Crystal, System, Theory, Remark, E(adsorbed products) − E(separated reactants) [eV]
"OH-covered m-HfO₂(1̄11) (terminal hydroxyls: 2.3 nm⁻², bridging hydroxyls: 2.3 nm⁻²)", "reaction MoF6 → MoF5* + F*, supercell area of 1.31 nm²", r2SCAN+rVV10, not checked against measurements; other bonds change too, -2.33